Q: What does HSE12 give for CuAl3In2Se8 (P-4) (remark: doubtful: the result may have an error that comes from the set-up or the analysis)?
A: The optical absorption threshold at 10 per micron is 3.385 eV.

Q: What does mBEEF give for cubic TaCoSi (F-43m)?
A: The cell volume per atom is 14.2 Å^3/atom.